Computed values

| crystal | case | method | remark | result |
|---|---|---|---|---|
| cyclo-C(CHC)CCCHCHCH adsorption structure on Ru(0001) | - | rev-vdW-DF2 | - | minimum adsorbate–surface C–Ru distance 1.96 Å; maximum C-C bond length within the adsorbate 1.45 Å |
| Ru(EtCp)2 adsorbed on bare RuAl(110) | coverage 1.00 per nm², intact | rev-vdW-DF2 | partly dissociated, with a bond stretched by over 18%; at best metastable, as a reacted form is lower in r2SCAN+rVV10 | shortest C-Ru bond length between adsorbate and surface 2.15 Å |
| 1,3-dimethylimidazol-2-ylidene adsorbed on bare RuO2(110) | undissociated, 0.85 molecules/nm² | vdW-DF2 | - | shortest C-Ru bond length between adsorbate and surface 2.17 Å |